Ca3Pd3TlPb2 (Amm2, No. 38) by r2SCAN meta-GGA => width of hyperbolic range 0.00 eV, mean interband ε2 from 800 to 2500 nm 40
ScAgZn (P63/mmc, No. 194) by r2SCAN meta-GGA => width of hyperbolic range 0.00 eV, mean interband ε2 from 800 to 2500 nm 41
La3Mg7Rh4 (C2/m, No. 12) by r2SCAN meta-GGA => width of hyperbolic range 0.00 eV, mean interband ε2 from 800 to 2500 nm 45
Mg3Cu2Ga9 (Immm) by r2SCAN meta-GGA => width of hyperbolic range 0.00 eV, mean interband ε2 from 800 to 2500 nm 59